bare RuAl(110), Ru atom (bonded to 4 C, and to 2 Ru and 2 Al of the surface) of intact adsorbed (benzene)(1,3-cyclohexadiene)ruthenium, coverage 1.00 per nm² | PBEsol ΔSCF on r²SCAN+rVV10 geometries (remark: its lab check passed, but had no case like this; partly dissociated, with a bond stretched by over 18%; at best metastable, as a reacted form is lower; less sure for a transition metal in a compound) | Ru 3d5/2 chemical shift referenced to the substrate's own Ru 3d5/2 line: 0.75 eV